First-principles data

## a-SiO2 with 4.1 F atoms/nm², etch step (*O)SiF3 + HF(g) + H2O(g) → *OH + H2O(g) + SiF4(g) (HF breaking the last Si-O back bond, with H2O as the proton's relay; once the site has reacted with 2 HF), reaction site: Si, initial bonds to F: 1.56, 1.57 and 1.57 Å, to O: 1.60 Å, bond broken: 1.60 Å, cell area: 1.45 nm²
r2SCAN+rVV10 results
remark: one patch of a glass that a learned potential made; one site of one small amorphous model; the saddle covers only part of the step; the saddle may be that of another motion; the surface is metastable, as it has a lower form
zero-point correction to the activation barrier (from the adsorbed state): 0.01 eV
zero-point correction to the transition-state energy (relative to the separated reactants): 0.20 eV